DFT results

compound, system, theory, remark, "substrate deformation energy E_def,sub [eV]", interaction energy of adsorbate and substrate frozen in their adsorbed geometries [eV], "E_ads,nl (nonlocal dispersion part of the adsorption energy) [eV]", zero-point vibrational energy difference upon adsorption [eV]
atomic N adsorbed on α-cristobalite SiO2(101) with 2.4 OSiMe3 and 2.4 OH per nm², coverage 0.61 per nm², r²SCAN+rVV10, "one of several forms of this termination; at best metastable, as a reacted form is lower in r2SCAN+rVV10", 0.01, -0.16, -0.10, 0.01